formula; symmetry; functional; remark; result
lanthanum copper antimonide LaCu3Sb2; P4/nmm; r2SCAN+rVV10; -; formation energy -0.39 eV/atom
VAsO5; P1; r2SCAN; -; energy above competing phases 291 meV/atom
Ni3NbO6; P-1; r2SCAN+U; the magnetic order is undecided; "magnetisation 0.00 T; size of the spin polarisation at Fermi level 0.00 %; lead of parallel spins over the best other order -31 meV per magnetic atom"
nickel gold hydride Ni3AuH; Pm-3m; r2SCAN; -; formation energy 0.07 eV/atom
AgTaSb2Te6; P-3; r2SCAN+rVV10; -; formation energy -0.16 eV/atom
ordered Fe3Sn0.5Ge0.5; P4/mmm; r2SCAN; -; "largest atomic moment 2.74 μB; magnetisation 1.74 T; size of the spin polarisation at Fermi level 40 %; lead of parallel spins over the best other order 37 meV per magnetic atom"
scandium tungsten nitride Sc3WN5; I-4m2; r2SCAN; -; magnetic moment 0.00 μB/atom
YZrAsS5; Pna21; r2SCAN+rVV10; -; magnetic moment 0.00 μB/atom
Ru2AgP3; Pmn21; r2SCAN+rVV10; -; volume 15.4 Å³/atom
nickel palladium telluride Ni4Pd6Te; P4/mmm; r2SCAN; -; "density 10.25 g/cm³; cohesive energy 4.15 eV/atom; states at Fermi level 1.051 per eV per atom"
manganese ruthenium oxide Mn2RuO6; P42/mnm; r2SCAN; -; formation energy -1.74 eV/atom
YSbSe4; Pnma; r2SCAN+rVV10; -; calculated band gap 1.00 eV